According to HSE06-D3(BJ)//r2SCAN+rVV10, the reaction Hf* + F* + H2O(g) → Hf(OH)* + HF(g) at a top Hf atom (originally bonded to 6 F; already out on the surface, 6.3 Å from its lattice site) on fluorinated monoclinic HfO2(-111), with 18.3 F per nm² (in a rebuilt form of the surface, 1.31 nm² cell) (remark: not checked against measurements; the surface has many rebuilt forms, and lower ones may exist; the surface is metastable, as it has a lower form) has a reaction energy of the ligand's uptake of 0.35 eV.
According to ωB97M-V//r2SCAN+rVV10, the reaction Al(Me2amd)2* + F* + H(Me2amd)(g) → Al(Me2amd)3* + HF(g) (Me2amd = N,N'-dimethylacetamidinate) at a top Al atom (originally bonded to 6 F) on 6-fold site of α-AlF3(01-12) (1.92 nm² supercell) (remark: not checked against measurements; a state may be metastable) has a reaction energy of the ligand's uptake of 1.23 eV.
According to HSE06-D3(BJ)//r2SCAN+rVV10, the reaction Zr(NH3)* + NH3(g) → Zr(NH3)2* at a top Zr atom (originally bonded to 6 F) on β-ZrF4(-111) (1.80 nm² cell) (remark: not checked against measurements; a state may be metastable) has a reaction energy of the ligand's uptake of -0.91 eV.